First-principles data

GGA-PBE gives monoclinic CuTa in C2/m, #12 (+1% biaxial strain parallel to (010)) a computed E_gap of 0.00 eV.

MACE-MPA-0 (machine-learned potential) gives trigonal Ti5HfN6 in P-31m, #162 a heat of formation of -1.50 eV/atom.

PBE+D3(BJ) predicts that tetragonal SnCuO2 in P4mm, #99 has a mean density of states in a window of roughly ±0.2 eV centred on EF of 0.438 states/eV per atom and an avg. Fermi velocity vF of 3.264 10⁵ m/s.

rev-vdW-DF2 gives Sn5Ge3O8 in Cm (at 1 GPa) an a-axis lattice constant of 4.899 Å, a cell length b of 4.605 Å, a lattice parameter c of 23.04 Å, a crystal density of 6.001 g/cm³, a mean nearest-neighbor separation of 2.067 Å and a shortest O nearest-neighbour distance of 1.934 Å.